compound & symmetry & method & volumetric mass density [g/cc] & E_hull (compound itself excluded from the hull) [meV atom⁻¹] & cohesive energy of the solid [eV/atom] & D(EF) [per eV per atom] \\
\hline
Cu2NiSr3 & Pnma, #62 & r2SCAN meta-GGA & 4.55 & 61 & 2.97 & 0.51 \\